Computed values

Q: What does PBEsol+DMFT give for MnFe2Co (I4/mmm, tetragonal)?
A: The largest screened d-shell local moment in the paramagnetic phase is 1.144 μB, the maximum equal-time d-shell moment is 2.360 μB and the quasi-particle mass in units of the bare band mass is 2.197.

Task: estimate the PBEsol+DMFT result for Nb2GaC (R-3m) (on the lattice of V2GaC).
Answer: largest screened d-shell local moment in the paramagnetic phase 0.000 μB, maximum equal-time d-shell moment 1.683 μB and quasi-particle mass in units of the bare band mass 1.066

Task: estimate the PBEsol+DMFT result for VCr2CoRh4 (I4/mmm, tetragonal) (at 3 GPa).
Answer: largest screened d-shell local moment in the paramagnetic phase 1.327 μB, maximum equal-time d-shell moment 2.461 μB and quasi-particle mass in units of the bare band mass 1.992

Task: estimate the PBEsol+DMFT result for CoAg (R-3m) (at 2 GPa).
Answer: largest screened d-shell local moment in the paramagnetic phase 1.427 μB, maximum equal-time d-shell moment 1.796 μB and quasi-particle mass in units of the bare band mass 5.245

Task: estimate the PBEsol+DMFT result for CaVI4 (P2/m, monoclinic).
Answer: largest screened d-shell local moment in the paramagnetic phase 3.019 μB and maximum equal-time d-shell moment 3.102 μB

Q: What does PBEsol+DMFT give for CaCoF5 (C2/m, monoclinic)?
A: The largest screened d-shell local moment in the paramagnetic phase is 3.803 μB and the maximum equal-time d-shell moment is 3.826 μB.

Q: What does PBEsol+DMFT give for AlNi2Cu5 (C2/m, monoclinic)?
A: The largest screened d-shell local moment in the paramagnetic phase is 0.065 μB, the maximum equal-time d-shell moment is 0.945 μB and the quasi-particle mass in units of the bare band mass is 1.221.

Q: What does PBEsol+DMFT give for VCoGe (I4mm, tetragonal)?
A: The largest screened d-shell local moment in the paramagnetic phase is 0.207 μB, the maximum equal-time d-shell moment is 1.884 μB and the quasi-particle mass in units of the bare band mass is 1.435.

Task: estimate the PBEsol+DMFT result for La3NiO (Pm-3m, cubic).
Answer: largest screened d-shell local moment in the paramagnetic phase 0.355 μB, maximum equal-time d-shell moment 1.053 μB and quasi-particle mass in units of the bare band mass 1.394

Q: What does PBEsol+DMFT give for ScCoC2 (Amm2)?
A: The largest screened d-shell local moment in the paramagnetic phase is 0.145 μB, the maximum equal-time d-shell moment is 1.416 μB and the quasi-particle mass in units of the bare band mass is 1.271.

Task: estimate the PBEsol+DMFT result for Sn3VSe3Te5 (P3m1, trigonal).
Answer: largest screened d-shell local moment in the paramagnetic phase 1.748 μB, maximum equal-time d-shell moment 2.426 μB and quasi-particle mass in units of the bare band mass 2.350

Task: estimate the PBEsol+DMFT result for MnCu2 (Immm, orthorhombic).
Answer: largest screened d-shell local moment in the paramagnetic phase 3.475 μB and maximum equal-time d-shell moment 3.624 μB